dielectric-dependent range-separated hybrid r²SCAN gives vanadium on Mo's site beside O on S's site in free-standing monolayer 2H-MoS2 a stable defect charge q (E_F = midgap) of -1 e, a highest thermodynamically stable charge state of 1 e and a lower end of the range of stable charges of -1 e.
DFT-HSE06 predicts that Cu_S point defect in suspended monolayer 2H-WS2 has a stable defect charge q (E_F = midgap) of 0.00 e, a highest thermodynamically stable charge state of 1 e and a lower end of the range of stable charges of -1 e.
r²SCAN+rVV10 predicts that 4% biaxially tensile-strained free-standing ML 2H-WSe2 containing one Se_W defect has a stable defect charge q (E_F = midgap) of 0.00 e.